Simulation summary

* 4H-silicon carbide, substitutional Fe on the C site, 4H phase, quasicubic C site, charge-neutral, Fe displaced into an interstitial–vacancy-like configuration, defect density 1e20 cm⁻³, direction-averaged: HSE06 (partly with r2SCAN force constants) + T-matrix and Boltzmann transport (remark: the same calculation in r2SCAN missed its lab check; from a small supercell, whose images affect the defect strongly) kL (T = 300 K, boundary scattering length 20 nm) 22.7 W/m·K, kL (T = 300 K, boundary scattering length 100 nm) 43.2 W/m·K, kL (T = 300 K, boundary scattering length 1000 nm) 71.0 W/m·K